Calculated properties

ωB97M-V//ωB97X-D3(BJ) predicts that the gas-phase dissociative ionization e⁻ + Ru(PhEt) → Ru⁺ + PhEt + 2 e⁻ (PhEt: ethylbenzene) (remark: not checked against measurements; an atom's spin-orbit lowering may be too small) has a thermochemical threshold energy at 0 K of 8.82 eV.

ωB97M-V//ωB97X-D3(BJ) predicts that the gas-phase electron-impact dissociative ionization e + RhOCl₂ → RhCl₂⁺ + O + 2e (remark: not checked against measurements; a ground state's spin is unsure) has a thermochemical threshold energy at 0 K of 13.46 eV.